Simulation summary

formula  space group  method  Sn s character of the valence band edge [%]
Cs₂Sn₅Br₁₂  Cmmm  r²SCAN+rVV10  33